Simulation summary

Within r²SCAN+rVV10, the band of the antisymmetric In-C stretch of CH3 bonded to In (one mode per cell) at the reacting site after the step Hf-O-H* + InMe3 → Hf-O-InMe2* + CH4 (earlier: HfCl4 binds at O-H and loses Cl as HCl, then H2O replaces the grafted group's Cl with OH, releasing HCl (three times)) on α-cristobalite SiO₂(101) slab bearing 4.9 single silanols (≡Si-OH) per square nanometer of surface (computational cell 1.6 nm² in area) (remark: not checked against measurements; the product may have lower forms) is found to have an IR intensity per cell from the dynamic dipole normal to the surface of 9.0 km/mol.